DFT results

formula	symmetry	case	functional	remark	result
tetragonal InZn₂MgCa	I4̄m2	on the lattice of CaMgZn2Al	PBEsol	-	calculated energy gap 0.0 eV
tetragonal HgNa₂SiSe₄	I4̄2m	-	HSE06	without LO-TO splitting	highest phonon wavenumber at q = 0 (without LO–TO splitting) 411 cm-1
tetragonal Al₅CoTa	P4/mmm	-	PBEsol	-	ΔEf -0.3 eV per atom
tetragonal PbIn	P4/mmm	-	r²SCAN	without LO-TO splitting	highest phonon wavenumber at q = 0 (without LO–TO splitting) 88 cm-1